Computed values

r2SCAN meta-GGA gives Hf₃ZrSi₄S₄ (I4mm) an average volume per atom of 16.8 A^3/atom.
DFT-LDA predicts that NbMoSe2Te2 (Pm) has an average volume per atom of 22.8 A^3/atom.